First-principles data

Formula & Symmetry & Case & Theory & Computed electronic band gap [eV] & observed \\
\hline
MoRh & P2/m & - & HSE06 & 0.00 & MoRh (phase not stated): band gap 0 eV (a metal, no gap) \\
magnesium silicon nitride & R-3m, rhombohedral & on the lattice of MgCN2 & SOGGA & 0.00 & unstrained MgSiN2 (Pna21): band gap 5.6 eV (X-ray emission and absorption) \\